CaBi2O6 (P-31m)
functional: PBEsol
volume per atom: 14.7 Å^3/atom

Zn3CdC4N8 (R-3m)
functional: PBEsol
volume per atom: 11.1 Å^3/atom